| compound | case | method | remark | stable charge across the gap of 4H-SiC [e] |
|---|---|---|---|---|
| B≡C3 in place of •Si≡C3 near the {0001} 4H-SiC–SiO2 interface | 0.8 Å deep in 4H-SiC, interface 1, Si-face (0001) 4H-SiC/SiO2 | TASK | one site in one model; shallow levels aren't counted | 0.00 |